Calculated properties

Task: estimate the PBEsol+U result for Na₃CuI₄ (R3̄m) (at 1 GPa).
Answer: average volume per atom 28.5 Å3/atom